* SrGa3B4O12 [R32]: HSE06 calculated least direct gap 0.31 eV